Compound & System & Functional & Result \\
\hline
second transition state in the aqueous cleavage of the B-O bond of B(OH)2-OPO(OH)2 (a cluster model of borophosphosilicate glass) by acid hydrolysis with H3O⁺ & 3 further explicit waters, etchant at 1 mol/L, associative path; at this point: H transfer & ωB97M-V/SMD//B3LYP-D4 & Wiberg bond index (WBI) for the B-O bond to the departing group 0.67; IAO atomic charge at the B centre 0.92 e; IAO-derived partial atomic charge on the O being displaced -0.86 e \\
third transition state in the aqueous cleavage of the B-O bond of B(OH)F-OSi(OH)3 (a cluster model of borosilicate glass) by water & 3 further explicit waters, in pure water, associative path; at this point: H transfer & ωB97M-V/SMD//B3LYP-D4 & Wiberg bond index (WBI) for the B-O bond to the departing group 0.58; IAO atomic charge at the B centre 0.96 e; IAO-derived partial atomic charge on the O being displaced -0.83 e \\
third transition state in the aqueous cleavage of the B-O bond of B(OH)2-OSi(OH)3 (a cluster model of borosilicate glass) by acid hydrolysis with H3O⁺ & 3 further explicit waters, etchant at 1 mol/L, associative path; at this point: B-O breaks and H transfer & ωB97M-V/SMD//B3LYP-D4 & Wiberg bond index (WBI) for the B-O bond to the departing group 0.30; IAO atomic charge at the B centre 0.95 e; IAO-derived partial atomic charge on the O being displaced -0.83 e \\
the first transition state in the aqueous cleavage of the B-O bond of B(OH)2-OSi(OH)3 (a cluster model of borosilicate glass) by HF2⁻ & 3 further explicit waters, etchant at 1 mol/L, associative path; at this point: B-F forms and H transfer & ωB97M-V/SMD//B3LYP-D4 & Wiberg bond index (WBI) for the B-O bond to the departing group 0.91; IAO atomic charge at the B centre 0.92 e; IAO-derived partial atomic charge on the O being displaced -0.88 e; Wiberg bond index of the forming B–F bond 0.25 \\
the second transition state in the aqueous cleavage of the B-O bond of B(OH)2-OSi(OH)3 (a cluster model of borosilicate glass) by H3PO4 & 2 further explicit waters, etchant at 1 mol/L, associative path; at this point: H transfer & ωB97M-V/SMD//B3LYP-D4 & Wiberg bond index (WBI) for the B-O bond to the departing group 0.63; IAO atomic charge at the B centre 0.89 e; IAO-derived partial atomic charge on the O being displaced -0.80 e \\
first intermediate in the aqueous cleavage of the B-O bond of B(OH)2-OSi(OH)3 (a cluster model of borosilicate glass) by water (helped by NH4⁺) & 3 further explicit waters, etchant at 1 mol/L, associative path; at this point: adduct & ωB97M-V/SMD//B3LYP-D4 & Wiberg bond index (WBI) for the B-O bond to the departing group 0.80; IAO atomic charge at the B centre 0.89 e; IAO-derived partial atomic charge on the O being displaced -0.90 e \\
second intermediate in the aqueous cleavage of the B-O bond of B(OH)2-OSi(OH)3 (a cluster model of borosilicate glass) by two HF & 3 further explicit waters, etchant at 1 mol/L, its parts already together, associative path; at this point: adduct & ωB97M-V/SMD//B3LYP-D4 & Wiberg bond index (WBI) for the B-O bond to the departing group 0.83; IAO atomic charge at the B centre 0.99 e; IAO-derived partial atomic charge on the O being displaced -0.89 e; Wiberg index of the B–F bond just formed 0.74 \\
first transition state in the aqueous cleavage of the B-O bond of B(OH)2-OSi(OH)3 (a cluster model of borosilicate glass) by water (helped by NH4⁺) & 3 further explicit waters, etchant at 1 mol/L, associative path; at this point: B-O forms & ωB97M-V/SMD//B3LYP-D4 & Wiberg bond index (WBI) for the B-O bond to the departing group 0.90; IAO atomic charge at the B centre 0.93 e; IAO-derived partial atomic charge on the O being displaced -0.88 e; Wiberg bond index of the forming B–O bond 0.27 \\
first intermediate in the aqueous cleavage of the B-O bond of B(OH)2-OSi(OH)3 (a cluster model of borosilicate glass) by NH3 & 3 further explicit waters, etchant at 1 mol/L, associative path; at this point: adduct & ωB97M-V/SMD//B3LYP-D4 & Wiberg bond index (WBI) for the B-O bond to the departing group 0.81; IAO atomic charge at the B centre 0.86 e; IAO-derived partial atomic charge on the O being displaced -0.91 e; Wiberg index of the B–N bond just formed 0.61 \\
first intermediate in the aqueous cleavage of the B-O bond of B(OH)F-OSi(OH)3 (a cluster model of borosilicate glass) by water & 3 further explicit waters, in pure water, associative path; at this point: adduct & ωB97M-V/SMD//B3LYP-D4 & Wiberg bond index (WBI) for the B-O bond to the departing group 0.82; IAO atomic charge at the B centre 0.97 e; IAO-derived partial atomic charge on the O being displaced -0.90 e \\
third transition state in the aqueous cleavage of the B-O bond of B(OH)F-OSi(OH)3 (a cluster model of borosilicate glass) by H3PO4 & 3 further explicit waters, etchant at 1 mol/L, associative path; at this point: B-O breaks & ωB97M-V/SMD//B3LYP-D4 & Wiberg bond index (WBI) for the B-O bond to the departing group 0.23; IAO atomic charge at the B centre 1.01 e; IAO-derived partial atomic charge on the O being displaced -0.84 e \\
third transition state in the aqueous cleavage of the B-O bond of B(OH)2-OSi(OH)3 (a cluster model of borosilicate glass) by HCl & 3 further explicit waters, etchant at 1 mol/L, its parts already together, associative path; at this point: B-O breaks & ωB97M-V/SMD//B3LYP-D4 & Wiberg bond index (WBI) for the B-O bond to the departing group 0.28; IAO atomic charge at the B centre 0.73 e; IAO-derived partial atomic charge on the O being displaced -0.84 e \\
first intermediate in the aqueous cleavage of the B-O bond of BF2-OSi(OH)3 (a cluster model of borosilicate glass) by water (helped by H3PO4) & 3 further explicit waters, etchant at 1 mol/L, associative path; at this point: adduct & ωB97M-V/SMD//B3LYP-D4 & Wiberg bond index (WBI) for the B-O bond to the departing group 0.84; IAO atomic charge at the B centre 1.04 e; IAO-derived partial atomic charge on the O being displaced -0.91 e \\
first intermediate in the aqueous cleavage of the B-O bond of B(OH)F-OSi(OH)3 (a cluster model of borosilicate glass) by acid hydrolysis with H3O⁺ & 3 further explicit waters, etchant at 1 mol/L, associative path; at this point: adduct & ωB97M-V/SMD//B3LYP-D4 & Wiberg bond index (WBI) for the B-O bond to the departing group 0.84; IAO atomic charge at the B centre 0.99 e; IAO-derived partial atomic charge on the O being displaced -0.89 e \\
first transition state for B-O bond breaking in aqueous etching of B₂O₃ (cluster model B(OH)₂-OB(OH)₂, H2O attack assisted by H₃PO₄) & 3 further explicit waters, etchant at 1 mol/L, associative path; at this point: B-O forms & ωB97M-V/SMD//B3LYP-D4 & Wiberg bond index (WBI) for the B-O bond to the departing group 0.86; IAO atomic charge at the B centre 0.95 e; IAO-derived partial atomic charge on the O being displaced -0.73 e; Wiberg bond index of the forming B–O bond 0.25 \\
the third transition state in the aqueous cleavage of the B-O bond of B(OH)2-OSi(OH)3 (a cluster model of borosilicate glass) by HF with H3O⁺ & 3 further explicit waters, etchant at 1 mol/L, its parts already together, associative path; at this point: B-O breaks and 2 H transfers & ωB97M-V/SMD//B3LYP-D4 & Wiberg bond index (WBI) for the B-O bond to the departing group 0.28; IAO atomic charge at the B centre 1.00 e; IAO-derived partial atomic charge on the O being displaced -0.84 e \\
second transition state in the aqueous cleavage of the B-O bond of B(OH)2-OPO(OH)2 (a cluster model of borophosphosilicate glass) by HF with H3O⁺ & 3 further explicit waters, etchant at 1 mol/L, its parts already together, associative path; at this point: B-O breaks & ωB97M-V/SMD//B3LYP-D4 & Wiberg bond index (WBI) for the B-O bond to the departing group 0.28; IAO atomic charge at the B centre 1.01 e; IAO-derived partial atomic charge on the O being displaced -0.96 e \\
the first intermediate in the aqueous cleavage of the B-O bond of B(OH)2-OSi(OH)3 (a cluster model of borosilicate glass) by H3PO4 & 2 further explicit waters, etchant at 1 mol/L, associative path; at this point: adduct & ωB97M-V/SMD//B3LYP-D4 & Wiberg bond index (WBI) for the B-O bond to the departing group 0.78; IAO atomic charge at the B centre 0.89 e; IAO-derived partial atomic charge on the O being displaced -0.91 e \\
the intermediate in the aqueous cleavage of the B-O bond of [B(OH)F2-OSiH3]⁻ (a cluster model of borosilicate glass) by HF with H3O⁺ & 3 further explicit waters, etchant at 1 mol/L, its parts already together, dissociative path; at this point: with the bond broken and nothing in its place & ωB97M-V/SMD//B3LYP-D4 & Wiberg bond index (WBI) for the B-O bond to the departing group 0.07; IAO atomic charge at the B centre 1.12 e; IAO-derived partial atomic charge on the O being displaced -0.88 e \\
first intermediate in the aqueous cleavage of the B-O bond of BF2-OSi(OH)3 (a cluster model of borosilicate glass) by water & 3 further explicit waters, in pure water, associative path; at this point: adduct & ωB97M-V/SMD//B3LYP-D4 & Wiberg bond index (WBI) for the B-O bond to the departing group 0.82; IAO atomic charge at the B centre 1.04 e; IAO-derived partial atomic charge on the O being displaced -0.92 e \\
second transition state in the aqueous cleavage of the B-O bond of B(OH)F-OSi(OH)3 (a cluster model of borosilicate glass) by HF with H3O⁺ & 3 further explicit waters, etchant at 1 mol/L, its parts already together, associative path; at this point: H transfer & ωB97M-V/SMD//B3LYP-D4 & Wiberg bond index (WBI) for the B-O bond to the departing group 0.62; IAO atomic charge at the B centre 1.04 e; IAO-derived partial atomic charge on the O being displaced -0.82 e \\
second intermediate in the aqueous cleavage of the B-O bond of B(OH)2-OSi(OH)3 (a cluster model of borosilicate glass) by H2SO4 & 3 further explicit waters, etchant at 1 mol/L, its parts already together, associative path; at this point: adduct & ωB97M-V/SMD//B3LYP-D4 & Wiberg bond index (WBI) for the B-O bond to the departing group 0.62; IAO atomic charge at the B centre 0.88 e; IAO-derived partial atomic charge on the O being displaced -0.78 e \\
second transition state in the aqueous cleavage of the B-O bond of B(OH)2-OSi(OH)3 (a cluster model of borosilicate glass) by HF with H3PO4 & 3 further explicit waters, etchant at 1 mol/L, its parts already together, associative path; at this point: H transfer & ωB97M-V/SMD//B3LYP-D4 & Wiberg bond index (WBI) for the B-O bond to the departing group 0.59; IAO atomic charge at the B centre 0.96 e; IAO-derived partial atomic charge on the O being displaced -0.82 e \\
first transition state in the aqueous cleavage of the B-O bond of B(OH)F-OSi(OH)3 (a cluster model of borosilicate glass) by HF with H3O⁺ & 3 further explicit waters, etchant at 1 mol/L, its parts already together, associative path; at this point: B-F forms and H transfer & ωB97M-V/SMD//B3LYP-D4 & Wiberg bond index (WBI) for the B-O bond to the departing group 0.92; IAO atomic charge at the B centre 1.03 e; IAO-derived partial atomic charge on the O being displaced -0.87 e; Wiberg bond index of the forming B–F bond 0.24 \\
second intermediate in the aqueous cleavage of the B-O bond of B(OH)F-OSi(OH)3 (a cluster model of borosilicate glass) by H3PO4 & 3 further explicit waters, etchant at 1 mol/L, associative path; at this point: adduct & ωB97M-V/SMD//B3LYP-D4 & Wiberg bond index (WBI) for the B-O bond to the departing group 0.53; IAO atomic charge at the B centre 0.96 e; IAO-derived partial atomic charge on the O being displaced -0.76 e \\
intermediate in the aqueous cleavage of the B-O bond of BF2-OSi(OH)3 (a cluster model of borosilicate glass) by OH⁻ & 3 further explicit waters, etchant at 1 mol/L, associative path; at this point: adduct & ωB97M-V/SMD//B3LYP-D4 & Wiberg bond index (WBI) for the B-O bond to the departing group 0.79; IAO atomic charge at the B centre 1.00 e; IAO-derived partial atomic charge on the O being displaced -0.92 e \\
second intermediate in the aqueous cleavage of the B-O bond of B(OH)F-OSi(OH)3 (a cluster model of borosilicate glass) by HF & 3 further explicit waters, etchant at 1 mol/L, associative path; at this point: adduct & ωB97M-V/SMD//B3LYP-D4 & Wiberg bond index (WBI) for the B-O bond to the departing group 0.57; IAO atomic charge at the B centre 1.04 e; IAO-derived partial atomic charge on the O being displaced -0.78 e \\